Simulation summary

formula & case & theory & remark & net Rh atom uptake per ALD cycle at 400 °C [atoms/nm²] \\
\hline
Rh(C2H4)2(acac)/purge/N2H4/purge cycle for thermal ALD of Rh on Rh(211) & doses: 10 Pa for 2 s then 100 Pa for 10 s, with 5 s purges, acac: acetylacetonate & a mean-field microkinetic model on rev-vdW-DF2 (worse than guessing on published processes) & this model missed its lab check; every site acts as a step edge in the model; the model has no sink for the precursor's carbon, so any that stays limits growth; self-limited growth & 1.8 \\